DFT results

| compound | symmetry | functional | shear modulus [GPa] | Young's modulus [GPa] |
|---|---|---|---|---|
| chalcopyrite BeSnAs₂ | - | r2SCAN+rVV10 | 47 | 115 |
| tetragonal Co₅Zn₂GaSi₂ | P4mm | r²SCAN | 98 | 252 |
| monoclinic Fe₅CoGe₆ | P2/m | r²SCAN | 73 | 183 |
| tetragonal ZnIn₂GeP₄ | I4̄2m | r2SCAN+rVV10 | 41 | 105 |
| β-stannous tungstate | - | r²SCAN | 17 | 40 |
| B2 PdAl | - | r²SCAN | 60 | 161 |
| thortveitite-type magnesium diarsenate | C2/m | r2SCAN+rVV10 | 58 | 149 |
| hexagonal Y₃AlC₃ | P6₃/m | r2SCAN+rVV10 | 75 | 185 |